Computed values

With DFT (r2SCAN), we obtain for AlAs₂In₂P (space group #6) an atomic volume of 26 Å3/atom.

Calculations on AsC₂SeY₄ (space group #10) with PET-MAD-S 1.6 (machine-learned potential) yield a formation enthalpy of -1.2 eV per atom.

Calculations on BaSr3SeTe3 (space group Amm2) (+2% biaxial strain in the (010) plane, other dimensions held) with DFT (r2SCAN) yield a calculated band gap Eg of 2.2 eV.

With DFT-PBEsol, we obtain for ScRhIn5 (space group P4/mmm) (remark: without LO-TO splitting) a highest optical phonon frequency at Γ of 207 cm⁻¹.

With HSE06+D3, we obtain for InS (space group #194) a calculated band gap Eg of 1.8 eV. Experimentally, InS (orthorhombic, Pnnm) has a band gap of 1.9 eV.

Calculations on C₁₀HgMn₂O₁₀ (space group #2) ((010) plane strained biaxially by +4.5%) with RS-DDH yield a calculated minimum vertical band gap of 5.006 eV.

With hybrid DFT (HSE06), we obtain for B20 RuGe (space group P213) (remark: doubtful) a photon energy at which the absorption coefficient reaches 10 μm⁻¹ of 0.667 eV, a reflectance at 589 nm of 50.09 %, a n(589 nm) of 4.825, an extinction coefficient at 589 nm of 2.176, a n(193 nm) of 2.732 and an extinction coefficient at 193 nm of 2.686.

With DFT-PBEsol, we obtain for Be₂N₃P (space group #36) a formation enthalpy of -1.1 eV per atom.

With DFT (LDA), we obtain for CoN (space group #187) (remark: doubtful: it includes the strain energy of another functional's geometry) a relative energy vs. the sphalerite-type polymorph of 448.6 meV atom⁻¹.

Calculations on O₃SnZn (space group #155) with DFT (LDA) (remark: doubtful: it includes the strain energy of another functional's geometry) yield a formation enthalpy of -1.8 eV per atom.

With r2SCAN+D3(BJ), we obtain for Ca5Au4Mg (space group P4/mmm) (+1.2% uniaxial strain along [001]) a density of states within about 0.2 eV of the Fermi energy of 0.661 states/eV per atom.

With SevenNet-l3i5 (machine-learned potential), we obtain for Fe3TlCd2 (space group P4/mmm) a polycrystalline shear modulus in the Voigt-Reuss-Hill approximation of 33.14 GPa, a VRH Young's modulus of 91.68 GPa, an elastic stiffness c11 of 162.5 GPa, an elastic stiffness c12 of 108.7 GPa, an elastic stiffness c13 of 120.4 GPa and an elastic stiffness c33 of 156.1 GPa.

With WC, we obtain for HfS₄V (space group #82) (ISPIN = 1) (remark: doubtful: it includes the strain energy of another functional's geometry) a ΔE with respect to the FM-initialized state of 89.57 meV per V atom.

Calculations on CrS (space group #194) with r2SCAN+rVV10 (remark: not the ground state) yield a calculated band gap Eg of 0.0 eV.

With rev-vdW-DF2, we obtain for Ca₂I₆Mn (space group #162) (under 0.5 GPa) a volume change of -3.038 %.

Calculations on BaO₄ (space group #10) with r2SCAN-L yield a reflectance at 589 nm of 12.40 %, a n(589 nm) of 0.486, an extinction coefficient at 589 nm of 0.104, a n(193 nm) of 1.581 and an extinction coefficient at 193 nm of 0.595.

With MACE-MPA-0 (machine-learned potential), we obtain for Hf₆TaZr (space group #38) (remark: doubtful: it relaxed to a cell whose proportions differ from the given one's by over 8%) an atomic volume of 22 Å3/atom.

Calculations on Al₂Cu₃Ir₂Nb (space group #156) with DFT (LDA) (remark: doubtful: it includes the strain energy of another functional's geometry) yield a formation enthalpy of -0.2 eV per atom.

Calculations on CoSeS (space group Pmn21) (spins ferromagnetic) with optPBE-vdW yield a density of states within about 0.4 eV of the Fermi energy of 0.730 states/eV per atom, a DOS spin polarization near EF of 2.05 % and a largest atomic spin magnetic moment of 0.280 μB.

With PET-OMAD-S (machine-learned potential), we obtain for TlTeS (space group P21/c) a polycrystalline shear modulus in the Voigt-Reuss-Hill approximation of 13.68 GPa, a VRH Young's modulus of 35.73 GPa, a Poisson's ratio (Voigt–Reuss–Hill average) of 0.306, a longitudinal sound speed in the polycrystalline material of 2.596 km/s, a transverse acoustic velocity vT in polycrystalline form of 1.372 km/s and a θD from the mean sound velocity of 150.9 K.

Calculations on PbTe₂Zn (space group #156) with EV93 yield an electron effective mass of 0.57 m_e.

With DFT-PBEsol, we obtain for Cd₂O₈Zr₃ (space group #12) an atomic volume of 14 Å3/atom.

With DFT (LDA), we obtain for NbPtS₂Se₂ (space group #6) a density of states within about 0.2 eV of the Fermi energy of 0.523 states/eV per atom.

Calculations on Fe₄Ni₂PdPt (space group #65) with r2SCAN+rVV10 yield a calculated band gap Eg of 0.0 eV.

With PET-MAD-S 1.6 (machine-learned potential), we obtain for MgHg3Se2Te2 (space group Cmm2) (remark: without LO-TO splitting) a highest optical phonon frequency at Γ of 276 cm⁻¹.

Calculations on Ag₄InSc₅ (space group #123) (+2.25% biaxial strain parallel to (001), zero out-of-plane strain) with DFT (r2SCAN) yield a density of states within about 0.2 eV of the Fermi energy of 0.749 states/eV per atom, a strain energy of 11.01 meV atom⁻¹ and a ⟨σ∥⟩ (tension positive) of 3.762 GPa.

Calculations on Cd₆S₂SeTe₃ (space group #8) ((001) plane strained biaxially by +1%) with GW (G0W0 from r2SCAN) yield a calculated minimum vertical band gap of 1.300 eV.

Calculations on In₂LuNi (space group #63) with DFT-PBEsol yield a density of states within about 0.2 eV of the Fermi energy of 0.423 states/eV per atom.

With DFT (r2SCAN), we obtain for Cd₄Hg₂S₃Se₃ (space group #156) ((0001) plane strained biaxially by +1.6%) a strain energy of 3.566 meV atom⁻¹ and a ⟨σ∥⟩ (tension positive) of 1.403 GPa.

Calculations on Al₂Ca₂O₅ (space group #46) with PBEsol0 yield a calculated minimum vertical band gap of 5.940 eV.

Calculations on InNV₂ (space group #194) with PBEsol+DMFT yield a calculated band gap Eg of 0.0 eV.

Calculations on Ag2SbInTe4 (space group C2) (on the lattice of Ag2SbGaTe4) with hybrid DFT (HSE06) yield an electron effective mass of 0.31 m_e.